{"compound": "tetragonal Ba₄AuIn₂", "space_group": "I4/mmm", "method": "r2SCAN", "plasma frequency [eV]": 2.54, "rms Fermi velocity [×10⁵ m/s]": 3.87, "resistivity times mean free path [×10⁻¹⁶ Ω m²]": 32.1, "lowest plasma frequency [eV]": 1.65, "highest plasma frequency [eV]": 2.88, "resistivity times mean free path along best axis [×10⁻¹⁶ Ω m²]": 25.1}
{"compound": "tetragonal La₂ScMg", "space_group": "P4mm", "method": "r2SCAN", "plasma frequency [eV]": 2.95, "rms Fermi velocity [×10⁵ m/s]": 3.31, "resistivity times mean free path [×10⁻¹⁶ Ω m²]": 19.7, "lowest plasma frequency [eV]": 1.37, "highest plasma frequency [eV]": 3.48, "resistivity times mean free path along best axis [×10⁻¹⁶ Ω m²]": 14.3}
{"compound": "cubic Hf₄N", "space_group": "Pm-3m", "method": "r2SCAN", "plasma frequency [eV]": 4.14, "rms Fermi velocity [×10⁵ m/s]": 3.72, "resistivity times mean free path [×10⁻¹⁶ Ω m²]": 11.7}
{"compound": "Y3Al2", "space_group": "P4/mbm", "method": "r2SCAN", "plasma frequency [eV]": 2.32, "rms Fermi velocity [×10⁵ m/s]": 2.68, "resistivity times mean free path [×10⁻¹⁶ Ω m²]": 26.5, "lowest plasma frequency [eV]": 2.11, "highest plasma frequency [eV]": 2.69, "resistivity times mean free path along best axis [×10⁻¹⁶ Ω m²]": 18.9}
{"compound": "tetragonal HfIr₂", "space_group": "I4₁/amd", "method": "r2SCAN", "plasma frequency [eV]": 4.77, "rms Fermi velocity [×10⁵ m/s]": 5.17, "resistivity times mean free path [×10⁻¹⁶ Ω m²]": 11.5, "lowest plasma frequency [eV]": 2.84, "highest plasma frequency [eV]": 5.48, "resistivity times mean free path along best axis [×10⁻¹⁶ Ω m²]": 8.72}
{"compound": "orthorhombic Fe₃NiB₂", "space_group": "Fmm2", "method": "r2SCAN", "plasma frequency [eV]": 4.08, "rms Fermi velocity [×10⁵ m/s]": 4.02, "resistivity times mean free path [×10⁻¹⁶ Ω m²]": 14.1, "lowest plasma frequency [eV]": 4.02, "highest plasma frequency [eV]": 4.17, "resistivity times mean free path along best axis [×10⁻¹⁶ Ω m²]": 13.1}
{"compound": "rhombohedral V₂IrC", "space_group": "R-3m", "method": "r2SCAN", "plasma frequency [eV]": 5.28, "rms Fermi velocity [×10⁵ m/s]": 3.95, "resistivity times mean free path [×10⁻¹⁶ Ω m²]": 7.92, "lowest plasma frequency [eV]": 3.01, "highest plasma frequency [eV]": 6.10, "resistivity times mean free path along best axis [×10⁻¹⁶ Ω m²]": 6.16}
{"compound": "tetragonal MoRhPt₂", "space_group": "I-4m2", "method": "r2SCAN", "plasma frequency [eV]": 5.30, "rms Fermi velocity [×10⁵ m/s]": 4.19, "resistivity times mean free path [×10⁻¹⁶ Ω m²]": 8.06, "lowest plasma frequency [eV]": 4.90, "highest plasma frequency [eV]": 5.48, "resistivity times mean free path along best axis [×10⁻¹⁶ Ω m²]": 7.59}